Simulation summary

Crystal & Space group & System & Method & Conductivity effective mass along a at room temperature [mₑ] & Inertial (conductivity) effective mass parallel to c at room temperature [mₑ] \\
\hline
hafnium dioxide (HfO$_{2}$) & P4$_{2}$/nmc & electron carriers & PBEsol on HSE06 bands & 0.86 & 1.0 \\